Simulation summary

AcAs2KLi2 [P-3m1, #164] by r2SCAN+rVV10 → K 3p electron count per atom (filled states) 6.0, VBM-referenced center of mass of the occupied K 3p partial DOS -14.27 eV, Ac 6d electron count per atom (filled states) 2.0, Ac 5f electron count per atom (filled states) 0.4, VBM-referenced center of mass of the occupied Ac 5f partial DOS -1.93 eV, As 4s electron count per atom (filled states) 1.6